{"formula": "rock-salt MgO", "case": "F_O-V_Mg associate, charge +1, spin 1, about Cs symmetry, nucleus: Mg with 6 O at 2.00 to 2.24 Å, 4.8 Å from the atom with the most spin", "xc": "r2SCAN on HSE06 geometries", "remark": "HSE06, which gave the structure, may spread the hole too far; the isotropic part lacks core polarization", "A_iso(²⁵Mg) [MHz]": 2.07, "b(²⁵Mg) = (A∥ − a)/2 [MHz]": -0.28}